Simulation summary

PET-OMAD-S (machine-learned potential) run on ZrGaAl2 in I4/mmm, no. 139 finished: V/N = 17 Å³ per atom
DFT-PBEsol run on K2CaGeO4 in I-4, no. 82 finished: ΔHf = -2.1 eV per atom
TASK run on Cu2HgSiSe4 in I-42m, no. 121 finished: theoretical band-gap energy = 0.5 eV
PBEsol on HSE06 bands+SOC run on NaCaSb in F-43m finished: electron mobility (directional average, 300 K) = 63.18 cm² V⁻¹ s⁻¹
DFT-r2SCAN run on HfGeO4 in Pmn21, no. 31 (remark: doubtful: two programs disagree under PBEsol) finished: ΔHf = -2.7 eV per atom
DFT-HSE06 run on CaMgAgY in F-43m, no. 216, +3.6% uniaxial strain along [110], other dimensions held (remark: without LO-TO splitting) finished: maximum zone-center phonon frequency (no LO-TO splitting) = 220 1/cm
r2SCAN+rVV10 run on Ba3Mn2O8 in R-3m, no. 166 finished: ΔHf = -2.6 eV per atom
DFT-HSE06 run on Sc2In2Y3N7 in R3m, no. 160 finished: electron effective mass m* = 0.44 m₀